DFT results

| Formula | Case | Theory | Remark | min. Al-Al bond distance [Å] | max. Al-Al bond distance [Å] | Al–O bond length to the adsorbate [Å] | Al–N bond length to the adsorbate [Å] |
|---|---|---|---|---|---|---|---|
| uncovered (111) face of aluminum | surface Al atom (bonded to 9 Al, and to O and N of the adsorbate; 0.2 Å above the adsorbate-free surface's top heavy atom) beside intact adsorbed NO, adsorbed at an areal density of 0.91/nm² | r²SCAN+rVV10 | at best metastable, as a reacted form is lower | 2.79 | 3.00 | 1.77 | 2.07 |